DFT results

HSE06 predicts that substitutional tungsten (W_Ga) with additional fluorine near the a-Al2O3/a-InGaZnO4 heterointerface (at a depth of 0.5 Å in amorphous InGaZnO4 from interface 1) (remark: one site in one model; this method missed its lab check) has an isotropic part of the 183W hyperfine tensor at the atom with the largest spin, charge state +1 of 29.7 MHz. HSE06+D3(BJ) gives a Se vacancy with added H near the interface of amorphous HfO2 on monolayer WSe2 (d = 1.6 Å from interface 1 into ML WSe2) (remark: one site in one model; this method missed its lab check) an isotropic part of the 183W hyperfine tensor at the atom with the largest spin, charge state 0 of -0.6 MHz. HSE06 gives W on In's site with added H near the interface of amorphous Al2O3 on bixbyite In2O3(001) (6.6 Å into the bixbyite In2O3 from interface 1) (remark: one site in one model; the passivant doesn't stay bonded at the defect; this method missed its lab check) an isotropic part of the 183W hyperfine tensor at the atom with the largest spin, charge state +3 of -114.3 MHz.